WUO4F4, free-standing 2D crystal
functional: DFT-PBEsol
remark: doubtful: the cell and its end members may not have kept one structure
enthalpy of mixing from the two-dimensional end members UO2F2 and WO2F2 of the same structure type: 7.450 meV atom⁻¹